[PW6B95-D3(BJ)//ωB97X-D3(BJ)] the gas-phase reaction CH3CH2OH + cyclo[CH2SiH2CH2SiH2] → CH3CH2OSiH2CH2SiH2CH3, second reactant: a molecular model of a carbosilane ring of two Si; surface modeled: a low-k organosilicate (remark: not checked against measurements): ΔH‡(298 K) relative to separated reactants on the singlet surface = 107.2 kJ mol⁻¹
[ωB97M(2)//PBE0-D3(BJ)] gas-phase reaction SbH2(OEt) → SbH3 + MeCHO (remark: not checked against measurements): ΔH‡ (298 K), one step = 230.1 kJ mol⁻¹